Computed values

- orthorhombic NbVRh$_4$Sn$_2$ (#65): PBEsol+DMFT (remark: not the ground state) maximum PM-phase persistent d-shell moment 2.111 μ_B, largest unscreened (instantaneous) d-shell local moment 2.586 μ_B
- Ti$_2$AlC MAX phase: PBEsol+DMFT maximum PM-phase persistent d-shell moment 0.059 μ_B, largest unscreened (instantaneous) d-shell local moment 1.553 μ_B, quasiparticle mass renormalisation 1.102
- orthorhombic Li$_3$VS$_2$Se$_2$ (#35): PBEsol+DMFT maximum PM-phase persistent d-shell moment 0.000 μ_B, largest unscreened (instantaneous) d-shell local moment 1.703 μ_B
- hexagonal Ti$_3$CuN$_2$ (#194): PBEsol+DMFT maximum PM-phase persistent d-shell moment 0.127 μ_B, largest unscreened (instantaneous) d-shell local moment 1.512 μ_B, quasiparticle mass renormalisation 1.167